1. AgNiS$_{2}$ (space group P6$_{3}$/mmc), (11$\bar{2}$0) surface plane, 8.3 Å film: DFT-r2SCAN avg. NN distance r$_{NN}$ 2.227 Å, z$_{max}$ − z$_{min}$ of the slab's atomic positions 6.586 Å, minimum interatomic distance 2.128 Å